## α-cristobalite SiO2(101) surface with 4.9 single silanol groups per nm², gain peak (mostly the N-N stretch of NH2 bonded to N) in the infrared difference spectrum (after less before, reacting groups only, field normal to the surface, 20 cm-1 line width) of the step O-MoCl4* + N2H4 → O-MoCl3(NHNH2)* + HCl (earlier: MoCl5 binds at O-H and loses Cl as HCl), supercell cross-section 1.6 nm²
r2SCAN+rVV10 results
remark: such values missed their lab check in r2SCAN+rVV10; the product may have lower forms
harmonic wavenumber: 1287 cm-1